Formula & Symmetry & Case & Theory & Maximum distance from H to its first-shell neighbors [angstrom] & Strain perpendicular to the (001) plane [%] \\
\hline
CsHO & Cmc21, no. 36 & biaxially strained by +3% in the (001) plane & r2SCAN & 0.970 & -2.843 \\